Computed values

| Compound | Space group | Functional | net spin moment [μB/atom] |
|---|---|---|---|
| CaZnO2 | Pnma, #62 | r2SCANh | 0.0 |
| Mg3MnTe4 | P-4m2, #115 | r²SCAN | 0.0 |
| ferberite (FeWO4) | - | HSE | 0.0 |
| ScZn3 | P63/mmc | r2SCAN+rVV10 | 0.0 |
| alpha-RbN3 | - | r2SCAN+rVV10 | 0.0 |
| Y2BC2 | I4/mmm | r²SCAN | 0.0 |
| Ba2NiWO6 | Fm-3m | r²SCAN | 0.0 |
| HgAs2 | I4_122, #98 | r²SCAN | 0.0 |
| hexagonal perovskite Ba5Ta4O15 | - | r2SCANh | 0.0 |
| Co2GeSi | P2_1, #4 | r²SCAN | 0.0 |
| Ag2F5 | P-1, #2 | HSE | 0.0 |
| Mg2Al2S5 | P-3m1, #164 | r2SCAN+rVV10 | 0.0 |
| Li2CdGeSe4 | I-4, #82 | r²SCAN | 0.0 |
| Pd6Te | R-3m | r²SCAN | 0.0 |
| Ag3NiF6 | P2_1/c, #14 | r2SCAN+U | 0.1 |
| Fe8Co2Ge | C2/m, #12 | r²SCAN | 2.3 |
| AgAlO2 | P6_3/mmc, #194 | r2SCAN+rVV10 | 0.0 |
| KPF6 | R-3, #148 | r²SCAN | 0.0 |
| As2Te2S | C2/m, #12 | rev-vdW-DF2 | 0.0 |
| sarcopside-type Ni3(PO4)2 | P21/c | r2SCAN+U+rVV10 | 0.0 |
| Hf2GaN | P63/mmc | r²SCAN | 0.0 |
| NiTaO4 | I4_1md, #109 | r2SCAN+U | 0.2 |
| V2PdC | P63/mmc | r²SCAN | 0.0 |
| Be2TeS | I-42d | r2SCAN+rVV10 | 0.0 |